Relaxed structures from a DFT study of interstitial O near the interface of Hf0.5Zr0.5O2/SiO2 on Si(001)

They can include metastable forms and reference structures, such as a clean host or a free molecule. Learned potentials proposed many of the starting structures, and made any amorphous part.

A periodic cell (H4Hf17O131Si122Zr16, charge -1, net moment 1 μB), relaxed in r2SCAN:
290
Lattice="10.8885 0 0 0 10.8885 0 1.0861 -0.355 38.0228" pbc="T T T"
O 2.832 2.761 0.135
O 8.296 8.142 0.186
Si 4.016 3.881 0.29
Si 9.445 9.293 0.263
Si 1.579 1.755 0.423
Si 1.99 7.074 0.391
Si 4.083 9.415 0.42
Si 7.188 6.994 0.5
Si 7.496 1.826 0.581
Si 9.164 3.603 0.608
Si 0.222 8.174 1.543
Si 2.809 0.079 1.617
Si 8.47 0.047 1.715
Si 5.655 2.811 1.654
Si 3.016 5.49 1.728
Si 5.615 8.22 1.737
Si 8.293 5.411 1.801
Si 0.084 2.789 1.852
Si 4.249 1.411 2.975
Si 9.764 6.826 2.999
Si 1.506 9.562 2.999
Si 7.011 9.605 3.039
Si 1.539 4.188 3.069
Si 4.324 6.838 3.132
Si 9.764 1.324 3.197
Si 6.902 4.136 3.16
Si 5.605 0.059 4.373
Si 8.323 2.736 4.43
Si 2.904 2.771 4.369
Si 0.192 5.521 4.435
Si 2.887 8.222 4.379
Si 8.379 8.202 4.356
Si 0.234 -0.022 4.49
Si 5.623 5.502 4.532
Si 1.579 1.409 5.78
Si 6.952 1.397 5.772
Si 4.222 4.115 5.794
Si 9.704 4.125 5.765
Si 1.543 6.878 5.776
Si 7.032 6.883 5.793
Si 9.705 9.528 5.787
Si 4.255 9.58 5.754
Si 8.327 0.029 7.093
Si 2.92 0.054 7.142
Si 5.607 2.764 7.119
Si 11.073 2.764 7.115
Si 2.881 5.504 7.122
Si 8.368 5.499 7.137
Si 5.628 8.229 7.121
Si 11.063 8.19 7.147
Si 9.678 1.399 8.449
Si 4.276 1.42 8.505
Si 6.964 4.143 8.458
Si 1.528 4.152 8.482
Si 4.258 6.85 8.476
Si 9.716 6.842 8.528
Si 1.532 9.566 8.477
Si 6.992 9.582 8.49
Si 11.012 0.013 9.796
Si 5.651 0.065 9.841
Si 2.918 2.821 9.822
Si 8.319 2.781 9.789
Si 5.615 5.489 9.836
Si 2.904 8.214 9.829
Si 11.068 5.478 9.879
Si 8.333 8.209 9.856
Si 1.509 1.413 11.043
Si 6.975 1.467 11.2
Si 9.651 4.113 11.184
Si 6.963 6.842 11.207
Si 1.543 6.868 11.218
Si 4.301 9.569 11.164
Si 9.659 9.582 11.242
Si 4.273 4.164 11.252
Si 2.896 0.103 12.361
Si 11.026 2.678 12.427
Si 8.283 0.1 12.574
Si 5.631 2.788 12.625
Si 8.304 5.477 12.569
Si 2.932 5.565 12.608
Si 5.633 8.211 12.585
Si 11.053 8.216 12.578
Si 1.503 4.066 13.704
Si 1.627 9.629 13.748
Si 9.754 1.338 13.925
Si 4.183 1.382 13.852
Si 9.723 6.798 13.926
Si 6.987 4.132 14.032
Si 6.837 9.735 13.959
Si 4.252 6.952 14.054
Si 2.57 2.537 15.059
Si 10.921 5.18 15.07
O 7.894 9.189 15.109
Si 0.521 0.184 15.194
Si 8.708 2.975 15.197
Si 3.259 8.809 15.206
Si 4.985 10.517 15.172
Si 5.856 5.787 15.323
O 1.51 1.42 15.625
Si 8.375 7.727 15.604
O 9.811 4.105 15.692
O 7.057 6.8 15.768
H 0.813 5.816 16.156
O 3.104 3.285 16.404
H 5.369 0.057 16.548
O 8.196 2.188 16.539
O 11.21 10.24 16.609
O 5.151 5.405 16.747
O 2.506 8.667 16.69
O 9.004 7.914 17.085
Si 1.313 9.357 17.57
O 6.573 3.593 17.947
Si 7.919 2.698 18.049
Si 2.676 3.317 17.963
O 1.15 3.888 18.107
O 10.183 5.831 18.099
Si 5.372 4.653 18.151
Si 9.912 7.406 18.313
O 11.31 8.215 18.294
O 9.313 3.396 18.55
O 2.775 1.838 18.584
O 3.899 4.158 18.644
Si 10.606 4.394 18.713
O 2.001 10.241 18.738
O 7.474 1.492 19.006
O 5.952 5.593 19.339
Si 2.14 0.738 19.569
O 9.1 7.648 19.718
O 0.65 1.286 19.948
O 6.732 10.05 20.015
Si 7.597 0.526 20.286
O 10.837 4.633 20.287
O 9.202 0.25 20.431
Si 6.419 5.201 20.845
O 3.008 0.564 20.915
Si 10.449 1.018 21.09
O 7.88 4.565 21.091
Si 9.264 7.971 21.299
Hf 6.049 8.791 21.354
O 5.342 4.148 21.49
O 6.412 6.664 21.56
O 10.431 8.958 21.606
O 7.164 1.178 21.69
O 3.313 5.734 21.738
O 10.06 2.385 21.942
Zr 9.768 4.444 21.877
O 4.191 8.217 21.94
O 7.915 8.564 22.091
O 2.907 3.123 22.213
O 9.413 6.585 22.179
O 1.594 7.658 22.208
Si 3.95 4.34 22.261
O 11.09 0.272 22.383
Si 3.066 7.164 22.436
O 5.471 10.252 22.617
Hf 3.204 1.034 22.834
O 11.344 4.776 23.205
Zr 0.738 9.214 23.175
O 2.628 9.953 23.317
Zr 7.624 6.626 23.411
Hf 6.644 0.835 23.584
O 4.969 1.931 23.597
O 1.64 1.803 23.795
O 3.893 4.558 23.924
O 6.496 4.996 23.885
Hf 10.479 1.532 23.999
O 8.895 4.85 24.005
O 8.459 1.957 24.059
O 3.383 7.177 24.108
O 5.915 7.599 24.12
Hf 1.892 3.81 24.243
Zr 4.476 9.192 24.187
O 11.518 7.819 24.74
Zr 10.47 6.01 24.805
O 10.663 10.615 24.808
O 8.767 7.457 24.867
O 6.291 10.138 24.941
O 3.758 0.317 25.097
Zr 7.544 3.594 25.096
Hf 5.071 5.915 25.059
O 11.023 3.063 25.317
O 1.432 5.463 25.531
O 6.617 1.665 25.596
Zr 4.559 2.195 25.772
O 2.719 3.015 25.992
O 5.621 4.024 26.022
Hf 2.184 7.309 26.093
O 3.745 8.75 26.104
O 6.739 6.272 26.384
O 3.8 6.033 26.593
O 8.649 9.743 26.61
O 9.824 5.987 26.687
Zr 6.833 10.635 26.834
O 1.48 0.777 26.938
Hf 8.33 7.583 26.866
O 1.292 9.111 26.947
Hf 10.552 10.429 26.86
O 8.031 3.74 26.996
Zr 3.059 10.474 26.974
O 9.956 1.461 27.129
Hf 0.948 2.714 27.224
O 4.771 0.855 27.419
O 6.542 8.781 27.647
Zr 6.519 4.916 27.968
O 1.91 6.858 28.127
O 9.983 7.918 28.129
O 7.322 1.124 28.269
O 10.417 3.914 28.287
O 2.253 3.753 28.419
Hf 8.907 2.496 28.48
O 4.908 3.675 28.547
Zr 3.385 5.454 28.586
O 8.05 6.169 28.629
Hf 9.981 5.852 28.842
O 5.235 6.4 28.945
O 2.792 9.691 28.967
O 10.627 10.328 28.955
Zr 0.848 8.505 29.073
Zr 5.625 1.869 29.267
O 0.917 1.855 29.449
O 7.311 3.455 29.487
Hf 5.79 8.324 29.479
O 5.431 10.458 29.745
O 3.739 1.485 29.96
O 11.089 6.922 30.224
Hf 2.361 2.942 30.298
O 9.267 1.872 30.379
O 2.91 5.088 30.478
O 7.397 8.192 30.474
Hf 3.624 10.351 30.606
Zr 10.896 0.479 30.689
O 9.552 4.672 30.819
O 4.424 8.459 30.99
O 0.921 9.355 30.999
O 5.843 2.509 31.338
Zr 7.921 3.243 31.501
O 1.987 0.857 31.696
O 1.046 3.669 31.742
Si 10.578 4.499 32.045
Si 7.719 8.405 32.04
O 3.495 3.349 32.173
O 7.079 4.958 32.161
Hf 11.171 7.855 32.241
O 9.179 7.845 32.309
O 9.886 0.11 32.412
O 2.398 7.208 32.358
O 7.473 9.955 32.406
Si 4.839 2.593 32.616
Zr 2.515 5.168 32.575
O 7.792 1.704 32.741
O 11.226 5.805 32.728
O 3.227 9.835 32.793
O 6.508 7.604 32.868
Si 8.404 0.247 33.038
O 4.289 1.107 33.008
Hf 4.064 7.951 33.049
Si 2.772 0.473 33.09
O 4.737 5.949 33.059
O 9.754 3.596 33.155
Si 6.384 5.95 33.196
O 5.441 3.331 33.941
O 11.202 8.727 34.023
O 1.936 0.781 34.403
O 2.434 5.219 34.538
O 7.195 5.835 34.604
O 8.237 0.067 34.658
Si 9.978 3.445 34.815
O 3.415 7.636 34.912
O 11.504 2.886 35.147
O 8.782 2.517 35.342
O 9.259 7.476 35.33
O 3.478 2.558 35.413
O 9.641 4.92 35.372
Si 1.953 1.962 35.527
Si 5.104 2.82 35.471
Si 10.752 8.158 35.456
O 6.187 1.591 35.623
Si 8.491 6.069 35.569
Si 2.441 6.483 35.55
Si 7.798 1.257 35.661
O 11.821 7.005 35.836
O 5.427 3.837 36.704
O 10.795 9.253 36.685
O 1.857 1.282 36.993
O 2.867 5.914 37.011
O 7.865 6.01 37.065
O 8.145 0.807 37.161
H 5.814 9.632 37.228
H 10.734 3.666 37.298
O 4.083 7.928 37.963

A periodic cell (H4Hf17O131Si122Zr16), relaxed in HSE06:
290
Lattice="10.8885 0 0 0 10.8885 0 1.0861 -0.355 38.0228" pbc="T T T"
O 2.834 2.748 0.161
O 8.296 8.141 0.213
Si 4.015 3.868 0.29
Si 9.447 9.286 0.262
Si 1.579 1.745 0.423
Si 1.99 7.073 0.379
Si 4.081 9.415 0.42
Si 7.187 6.992 0.497
Si 7.493 1.82 0.578
Si 9.157 3.597 0.616
Si 0.223 8.168 1.54
Si 2.808 0.075 1.621
Si 8.468 0.04 1.709
Si 5.654 2.802 1.656
Si 3.012 5.485 1.716
Si 5.611 8.217 1.733
Si 0.082 2.783 1.848
Si 8.289 5.408 1.801
Si 4.247 1.406 2.974
Si 9.762 6.822 2.992
Si 1.503 9.556 2.995
Si 7.008 9.602 3.031
Si 1.536 4.186 3.058
Si 4.321 6.83 3.121
Si 9.76 1.319 3.187
Si 6.901 4.131 3.155
Si 8.376 8.199 4.349
Si 5.604 0.054 4.369
Si 8.323 2.733 4.427
Si 2.901 2.77 4.363
Si 0.191 5.516 4.428
Si 2.887 8.216 4.375
Si 0.23 -0.025 4.486
Si 5.619 5.497 4.527
Si 4.255 9.576 5.746
Si 1.575 1.407 5.771
Si 6.949 1.393 5.764
Si 4.218 4.114 5.787
Si 9.704 4.124 5.757
Si 1.54 6.875 5.768
Si 7.029 6.879 5.784
Si 9.7 9.527 5.78
Si 8.325 0.027 7.092
Si 2.917 0.053 7.136
Si 5.603 2.763 7.116
Si 11.071 2.763 7.113
Si 2.878 5.502 7.12
Si 8.366 5.497 7.132
Si 5.627 8.227 7.118
Si 11.06 8.188 7.142
Si 9.676 1.398 8.444
Si 4.273 1.418 8.5
Si 6.961 4.142 8.451
Si 1.526 4.15 8.477
Si 4.257 6.848 8.471
Si 9.715 6.84 8.522
Si 1.53 9.566 8.468
Si 6.99 9.581 8.485
Si 11.011 0.011 9.793
Si 5.649 0.064 9.838
Si 2.916 2.821 9.82
Si 8.316 2.782 9.789
Si 5.613 5.487 9.833
Si 2.901 8.216 9.827
Si 11.068 5.478 9.876
Si 8.331 8.208 9.854
Si 1.507 1.413 11.037
Si 6.972 1.466 11.196
Si 9.65 4.115 11.179
Si 4.271 4.164 11.247
Si 6.961 6.841 11.2
Si 1.542 6.869 11.212
Si 4.3 9.57 11.16
Si 9.658 9.581 11.235
Si 2.897 0.107 12.357
Si 11.022 2.678 12.42
Si 8.281 0.097 12.568
Si 5.628 2.789 12.62
Si 8.304 5.481 12.564
Si 2.933 5.568 12.602
Si 5.63 8.209 12.579
Si 11.051 8.215 12.572
Si 1.502 4.068 13.688
Si 1.627 9.629 13.734
Si 4.181 1.385 13.848
Si 9.75 1.337 13.914
Si 9.722 6.801 13.923
Si 6.836 9.729 13.949
Si 6.985 4.135 14.018
Si 4.253 6.95 14.05
Si 2.564 2.543 15.05
Si 10.916 5.176 15.054
O 7.889 9.184 15.097
Si 0.521 0.186 15.175
Si 8.7 2.975 15.184
Si 3.259 8.811 15.19
Si 4.984 10.514 15.155
Si 5.861 5.786 15.319
O 1.502 1.425 15.592
Si 8.373 7.73 15.605
O 9.803 4.104 15.658
O 7.061 6.799 15.75
H 0.802 5.8 16.148
O 3.075 3.295 16.396
H 5.368 0.044 16.532
O 8.186 2.197 16.525
O 11.216 10.246 16.586
O 5.17 5.395 16.741
O 2.51 8.678 16.671
O 8.996 7.915 17.087
Si 1.318 9.368 17.549
Si 7.917 2.698 18.038
Si 2.66 3.334 17.957
O 6.554 3.565 17.952
O 1.141 3.912 18.114
Si 5.372 4.644 18.148
O 10.192 5.853 18.108
Si 9.916 7.425 18.313
O 11.311 8.233 18.273
O 9.299 3.423 18.52
O 2.75 1.857 18.576
O 3.891 4.167 18.627
Si 10.594 4.409 18.713
O 2.002 10.257 18.713
O 7.508 1.487 19.002
O 5.96 5.574 19.337
Si 2.123 0.749 19.55
O 9.127 7.679 19.726
O 0.629 1.273 19.939
O 6.727 10.063 20.023
Si 7.591 0.536 20.294
O 10.799 4.621 20.291
O 9.189 0.251 20.478
O 2.991 0.581 20.895
Si 6.408 5.198 20.851
Si 10.45 1.019 21.101
O 7.862 4.563 21.125
Si 9.26 7.969 21.313
Hf 6.045 8.79 21.347
O 5.318 4.163 21.493
O 6.397 6.664 21.557
O 7.132 1.195 21.686
O 3.293 5.759 21.737
O 10.402 8.959 21.682
Zr 9.751 4.444 21.884
O 10.064 2.385 21.954
O 4.197 8.231 21.954
O 7.899 8.544 22.089
O 2.89 3.147 22.216
O 9.395 6.574 22.175
O 1.6 7.698 22.212
Si 3.927 4.365 22.256
O 11.117 0.282 22.384
Si 3.063 7.187 22.44
O 5.486 10.24 22.635
Hf 3.168 1.048 22.807
O 11.313 4.777 23.217
Zr 0.749 9.232 23.194
O 2.647 9.97 23.328
Zr 7.612 6.624 23.403
Hf 6.624 0.848 23.579
O 4.92 1.909 23.612
O 1.633 1.825 23.79
O 3.877 4.583 23.914
O 6.494 5.004 23.894
Hf 10.477 1.546 23.999
O 8.883 4.859 24.012
O 8.447 1.971 24.066
O 3.381 7.198 24.111
O 5.912 7.598 24.129
Hf 1.881 3.828 24.248
Zr 4.483 9.196 24.19
O 11.507 7.828 24.739
Zr 10.456 6.024 24.799
O 10.667 10.63 24.806
O 8.752 7.442 24.86
O 6.271 10.159 24.958
O 3.741 0.323 25.148
Zr 7.537 3.607 25.098
Hf 5.066 5.914 25.062
O 11.033 3.056 25.327
O 1.414 5.477 25.52
O 6.599 1.682 25.581
Zr 4.562 2.188 25.779
O 2.736 3.009 25.974
O 5.612 4.015 26.007
Hf 2.181 7.313 26.089
O 3.729 8.767 26.096
O 6.73 6.263 26.396
O 3.788 6.036 26.588
O 8.652 9.748 26.6
O 9.819 5.993 26.678
Zr 6.861 10.634 26.829
O 1.489 0.772 26.939
Hf 8.33 7.573 26.862
Hf 10.561 10.436 26.858
O 8.012 3.743 26.994
O 1.298 9.116 26.951
Zr 3.051 10.467 26.986
O 9.962 1.461 27.137
Hf 0.954 2.709 27.233
O 4.733 0.897 27.417
O 6.548 8.802 27.64
Zr 6.523 4.921 27.971
O 1.926 6.872 28.128
O 9.989 7.914 28.119
O 7.295 1.138 28.252
O 10.414 3.913 28.28
O 2.266 3.76 28.41
Hf 8.9 2.5 28.474
O 4.932 3.669 28.54
Zr 3.383 5.464 28.58
O 8.051 6.167 28.62
Hf 9.983 5.856 28.834
O 5.23 6.402 28.931
O 10.637 10.324 28.945
O 2.793 9.699 28.968
Zr 0.845 8.507 29.067
Zr 5.624 1.883 29.278
O 0.93 1.858 29.448
O 7.316 3.455 29.493
Hf 5.793 8.332 29.473
O 5.425 10.464 29.717
O 3.755 1.499 29.976
O 11.092 6.927 30.207
Hf 2.369 2.953 30.296
O 9.273 1.865 30.36
O 2.916 5.087 30.463
O 7.398 8.211 30.466
Hf 3.633 10.361 30.605
Zr 10.899 0.479 30.672
O 9.563 4.657 30.829
O 4.441 8.477 30.988
O 0.91 9.354 30.98
O 5.857 2.504 31.34
Zr 7.933 3.245 31.497
O 1.983 0.85 31.688
O 1.068 3.681 31.742
Si 10.595 4.497 32.049
Si 7.733 8.412 32.03
O 3.511 3.369 32.158
O 7.092 4.942 32.175
Hf 11.179 7.857 32.232
O 2.417 7.209 32.348
O 9.191 7.851 32.287
O 9.897 0.113 32.385
O 7.489 9.957 32.407
Si 4.841 2.597 32.609
Zr 2.527 5.179 32.562
O 7.822 1.71 32.724
O 11.247 5.809 32.71
O 3.237 9.841 32.783
O 6.53 7.602 32.855
Si 8.424 0.251 33.025
O 4.279 1.117 32.992
Hf 4.08 7.955 33.044
Si 2.769 0.474 33.082
O 4.758 5.962 33.053
O 9.786 3.598 33.166
Si 6.402 5.954 33.192
O 5.436 3.321 33.942
O 11.2 8.72 34.019
O 1.938 0.784 34.396
O 2.451 5.236 34.516
O 8.26 0.077 34.645
O 7.209 5.846 34.603
Si 9.997 3.443 34.823
O 3.434 7.645 34.905
O 11.519 2.885 35.169
O 8.803 2.513 35.342
O 9.277 7.466 35.338
O 3.489 2.538 35.423
O 9.645 4.912 35.383
Si 1.962 1.951 35.531
Si 5.112 2.803 35.468
Si 2.461 6.492 35.534
Si 10.764 8.153 35.453
O 6.206 1.587 35.611
Si 8.501 6.066 35.57
Si 7.815 1.258 35.651
O 11.844 7.013 35.83
O 5.43 3.81 36.71
O 10.8 9.239 36.69
O 1.87 1.265 36.994
O 2.882 5.923 36.996
O 7.872 6.013 37.064
O 8.15 0.815 37.156
H 5.808 9.635 37.231
H 10.72 3.659 37.305
O 4.076 7.935 37.977

A periodic cell (H4Hf17O131Si122Zr16, charge +1, net moment 1 μB), relaxed in HSE06:
290
Lattice="10.8885 0 0 0 10.8885 0 1.0861 -0.355 38.0228" pbc="T T T"
O 2.83 2.757 0.189
O 8.299 8.145 0.238
Si 9.449 9.288 0.247
Si 4.015 3.871 0.277
Si 1.576 1.748 0.414
Si 1.994 7.072 0.359
Si 4.087 9.42 0.408
Si 7.19 6.991 0.486
Si 7.496 1.823 0.56
Si 9.163 3.602 0.602
Si 0.228 8.169 1.542
Si 2.813 0.078 1.621
Si 8.469 0.045 1.709
Si 5.658 2.804 1.657
Si 3.013 5.487 1.719
Si 5.614 8.22 1.731
Si 8.294 5.407 1.801
Si 0.078 2.786 1.851
Si 4.249 1.41 2.967
Si 1.538 4.186 3.05
Si 9.766 6.823 2.983
Si 1.505 9.56 2.988
Si 7.012 9.603 3.022
Si 4.321 6.836 3.114
Si 9.758 1.323 3.184
Si 6.902 4.134 3.151
Si 5.607 0.057 4.371
Si 8.324 2.738 4.435
Si 2.903 2.771 4.368
Si 0.191 5.516 4.431
Si 2.888 8.221 4.38
Si 8.378 8.2 4.352
Si 0.23 -0.024 4.488
Si 5.618 5.499 4.528
Si 4.257 9.581 5.743
Si 1.574 1.408 5.769
Si 6.949 1.395 5.764
Si 4.22 4.117 5.785
Si 9.705 4.127 5.758
Si 1.541 6.875 5.765
Si 7.028 6.881 5.78
Si 9.702 9.528 5.778
Si 8.326 0.028 7.099
Si 2.918 0.055 7.143
Si 5.604 2.765 7.123
Si 11.073 2.764 7.12
Si 2.88 5.504 7.128
Si 8.365 5.5 7.139
Si 5.628 8.229 7.124
Si 11.06 8.189 7.148
Si 9.676 1.399 8.446
Si 4.272 1.42 8.502
Si 6.962 4.144 8.453
Si 1.526 4.152 8.479
Si 9.713 6.843 8.524
Si 4.259 6.851 8.473
Si 1.532 9.566 8.469
Si 6.99 9.582 8.487
Si 11.01 0.012 9.801
Si 5.648 0.066 9.846
Si 2.916 2.823 9.829
Si 8.317 2.784 9.798
Si 5.614 5.489 9.843
Si 2.901 8.218 9.836
Si 11.067 5.48 9.883
Si 8.33 8.209 9.863
Si 1.508 1.411 11.039
Si 6.971 1.468 11.2
Si 9.651 4.118 11.183
Si 6.962 6.841 11.207
Si 1.542 6.87 11.215
Si 4.303 9.568 11.165
Si 9.658 9.581 11.239
Si 4.271 4.165 11.253
Si 2.897 0.108 12.369
Si 11.024 2.678 12.43
Si 8.279 0.098 12.574
Si 5.628 2.789 12.631
Si 8.306 5.48 12.578
Si 2.932 5.568 12.61
Si 5.631 8.209 12.591
Si 11.049 8.212 12.581
Si 1.502 4.07 13.693
Si 1.625 9.627 13.735
Si 9.75 1.335 13.914
Si 4.182 1.385 13.857
Si 9.723 6.801 13.933
Si 6.984 4.136 14.026
Si 6.837 9.732 13.96
Si 4.248 6.953 14.053
Si 2.564 2.547 15.06
Si 10.92 5.177 15.066
O 7.901 9.19 15.094
Si 0.52 0.183 15.187
Si 8.701 2.97 15.198
Si 3.255 8.815 15.202
Si 4.985 10.517 15.168
Si 5.856 5.791 15.333
O 1.5 1.424 15.583
Si 8.374 7.735 15.615
O 9.806 4.1 15.65
O 7.056 6.81 15.737
H 0.81 5.798 16.157
O 3.072 3.299 16.399
H 5.371 0.048 16.543
O 8.19 2.186 16.528
O 11.217 10.239 16.586
O 5.162 5.406 16.747
O 2.504 8.674 16.672
O 8.996 7.914 17.09
Si 1.315 9.364 17.563
O 6.556 3.572 17.919
Si 7.913 2.698 18.044
Si 2.657 3.334 17.967
O 1.139 3.913 18.11
O 10.188 5.848 18.097
Si 5.373 4.643 18.153
Si 9.913 7.418 18.322
O 11.308 8.227 18.273
O 9.299 3.421 18.512
O 2.748 1.853 18.57
O 3.893 4.164 18.627
Si 10.591 4.408 18.719
O 2.004 10.257 18.712
O 7.488 1.496 19.005
O 5.968 5.569 19.336
Si 2.124 0.749 19.557
O 9.12 7.671 19.726
O 0.629 1.273 19.935
O 6.724 10.062 20.018
Si 7.587 0.534 20.294
O 10.797 4.625 20.291
O 9.188 0.257 20.459
O 2.995 0.579 20.894
Si 6.411 5.198 20.855
Si 10.446 1.019 21.097
O 7.864 4.559 21.118
Si 9.258 7.969 21.315
Hf 6.044 8.793 21.35
O 5.319 4.162 21.489
O 6.401 6.665 21.553
O 7.136 1.191 21.688
O 3.294 5.756 21.733
O 10.406 8.958 21.665
O 10.061 2.386 21.947
Zr 9.749 4.444 21.89
O 4.196 8.229 21.95
O 7.9 8.549 22.09
O 2.893 3.144 22.212
O 9.393 6.574 22.174
O 1.6 7.696 22.206
Si 3.927 4.363 22.254
O 11.106 0.279 22.379
Si 3.063 7.184 22.436
O 5.479 10.244 22.634
Hf 3.172 1.046 22.812
O 11.314 4.778 23.213
Zr 0.747 9.229 23.187
O 2.643 9.969 23.324
Zr 7.611 6.627 23.406
Hf 6.624 0.847 23.582
O 4.923 1.913 23.613
O 1.631 1.823 23.784
O 3.877 4.582 23.911
O 6.495 5.005 23.891
Hf 10.475 1.544 23.995
O 8.883 4.858 24.007
O 8.446 1.972 24.063
O 3.38 7.197 24.107
O 5.91 7.599 24.125
Hf 1.88 3.826 24.245
Zr 4.48 9.194 24.187
O 11.507 7.826 24.733
Zr 10.456 6.023 24.797
O 10.666 10.629 24.802
O 8.754 7.442 24.859
O 6.268 10.157 24.957
O 3.739 0.324 25.141
Zr 7.536 3.607 25.096
Hf 5.064 5.913 25.058
O 11.032 3.056 25.322
O 1.414 5.475 25.518
O 6.6 1.68 25.582
Zr 4.563 2.19 25.777
O 2.735 3.008 25.971
O 5.611 4.015 26.005
Hf 2.178 7.313 26.084
O 3.727 8.766 26.092
O 6.729 6.262 26.393
O 3.787 6.036 26.586
O 8.65 9.746 26.598
O 9.818 5.991 26.676
Zr 6.86 10.631 26.827
O 1.487 0.772 26.938
Hf 8.329 7.573 26.859
O 1.295 9.115 26.946
Hf 10.559 10.436 26.852
O 8.01 3.741 26.993
Zr 3.049 10.467 26.979
O 9.961 1.46 27.133
Hf 0.952 2.71 27.225
O 4.729 0.896 27.415
O 6.549 8.797 27.638
Zr 6.521 4.92 27.966
O 1.92 6.868 28.124
O 9.988 7.911 28.117
O 7.293 1.135 28.251
O 10.412 3.911 28.28
O 2.263 3.757 28.408
Hf 8.897 2.498 28.469
O 4.929 3.665 28.536
Zr 3.379 5.463 28.573
O 8.049 6.164 28.619
Hf 9.982 5.854 28.828
O 5.226 6.398 28.93
O 10.635 10.322 28.942
O 2.791 9.694 28.961
Zr 0.844 8.506 29.059
Zr 5.621 1.88 29.27
O 0.928 1.855 29.451
O 7.312 3.451 29.492
Hf 5.794 8.328 29.468
O 5.419 10.455 29.711
O 3.754 1.494 29.979
O 11.088 6.928 30.209
Hf 2.369 2.949 30.291
O 9.267 1.862 30.36
O 2.913 5.087 30.461
O 7.398 8.21 30.466
Hf 3.627 10.355 30.596
Zr 10.896 0.476 30.666
O 9.561 4.651 30.832
O 4.439 8.472 30.988
O 0.915 9.353 30.976
O 5.859 2.495 31.34
Zr 7.932 3.239 31.488
O 1.983 0.848 31.691
O 1.069 3.68 31.742
Si 10.596 4.495 32.047
Si 7.732 8.413 32.028
O 3.513 3.369 32.157
O 7.095 4.937 32.178
Hf 11.176 7.853 32.216
O 2.416 7.209 32.348
O 9.19 7.855 32.295
O 9.898 0.108 32.386
O 7.484 9.959 32.408
Zr 2.527 5.179 32.548
Si 4.841 2.595 32.603
O 7.825 1.713 32.737
O 11.245 5.808 32.71
O 3.242 9.84 32.786
O 6.53 7.601 32.855
Si 8.425 0.25 33.02
O 4.278 1.122 33.01
Hf 4.082 7.955 33.032
Si 2.771 0.472 33.08
O 4.758 5.959 33.053
O 9.794 3.595 33.172
Si 6.402 5.953 33.186
O 5.436 3.322 33.94
O 11.21 8.711 34.016
O 1.941 0.781 34.399
O 2.445 5.23 34.514
O 8.264 0.073 34.646
O 7.208 5.847 34.603
Si 10.001 3.442 34.819
O 3.438 7.645 34.907
O 11.521 2.885 35.182
O 3.492 2.537 35.443
O 8.812 2.512 35.359
O 9.647 4.909 35.392
O 9.282 7.464 35.351
Si 10.773 8.146 35.442
Si 1.964 1.951 35.523
Si 5.114 2.801 35.456
Si 2.464 6.49 35.519
Si 7.818 1.258 35.64
O 6.209 1.591 35.619
Si 8.504 6.063 35.559
O 11.852 7.016 35.849
O 5.429 3.809 36.709
O 10.799 9.239 36.686
O 1.868 1.267 36.996
O 2.891 5.918 36.99
O 7.876 6.012 37.063
O 8.145 0.809 37.154
H 5.813 9.638 37.219
H 10.744 3.68 37.306
O 4.08 7.937 37.986
